First-principles data

TiSiN2O (Cc) | MS2 | volume: 14 Å³/atom